Computed values

| compound | space group | system | method | remark | result |
|---|---|---|---|---|---|
| Co₂Pd₃Mg | P3̄m1 | - | r2SCAN | - | density of states within about 0.2 eV of the Fermi level 0.634 states/eV per atom; spin polarisation near the Fermi level -68.14 %; largest spin moment on one atom 2.156 μB |
| HgCuSe2 | P3m1 | - | PBEsol | - | lowest optical phonon at the zone centre (negative if imaginary) 16.41 cm⁻¹ |
| AgScSeTe | R3̄m | - | PBEsol | doubtful | electron effective mass 0.73 m_e |
| PtNb₂Ta₂ | Cm | uniaxially strained by +1.2% along [010] | HSE06 | - | volume 17.4 Å³/atom |
| lanthanum yttrium oxide | P3̄m1 | uniaxial strain ∥ [0001]: +2%, transverse dimensions constant | HSE06+BSE | doubtful | binding energy of the lowest direct exciton 0.525 eV; refractive index at 589 nm with excitons 2.151 |
| Ru₃Nb₂Mg | P4/mmm | - | mBEEF | doubtful: the average over energy may be far from the value at the Fermi level itself, and can even change the other way | density of states within about 0.2 eV of the Fermi level 0.380 states/eV per atom |
| ordered Hg₀.₅Zn₀.₅S₀.₅Te₀.₅ | I2₁2₁2₁ | uniaxially strained by +0.75% along [001] | r²SCAN+SOC | - | calculated smallest direct gap 0.544 eV |
| PdPtGe2 | Pmn21 | - | HSE06 | - | density of states within about 0.4 eV of the Fermi level 0.231 states/eV per atom; highest zone-centre vibration of the computed cell 249.9 cm⁻¹; energy of mixing from PtGe and PdGe in the Pnma structure -12.09 meV/atom |
| NiCoLaAs₂ | I4̄m2 | uniaxially strained by -3% along [001] | r2SCAN | doubtful: it relaxed to a cell whose proportions differ from the given one's by over 8%; without LO-TO splitting | highest zone-center phonon 248 cm-1 |
| Al₅Nb | Cm | - | r²SCAN+D3(BJ)+SOC | - | density of states within about 0.2 eV of the Fermi level 0.352 states/eV per atom |
| ordered BeS₀.₂Se₀.₈ | R3m | - | r²SCAN-L | - | volume 16.6 Å³/atom |
| barium azide | Fddd | - | r²SCAN+D3(BJ) | - | volume 17.0 Å³/atom |
| H₂AlBr₅ | P1 | - | HSE06+D3(BJ) | - | lowest optical phonon at the zone centre (negative if imaginary) 33.55 cm⁻¹ |
| YCuTe₂ | I4̄2d | - | LDA | - | hole mass (harmonic mean over directions) 1.680 m_e |
| B₅NAs₄ | Imm2 | - | PET-OMat-S (machine-learned potential) | - | volume 12.2 Å³/atom |
| Pt5S3Se5Te2 | P3m1 | -2% biaxial strain in the (0001) plane | rVV10 | - | lowest optical phonon at the zone centre (negative if imaginary) 12.06 cm⁻¹ |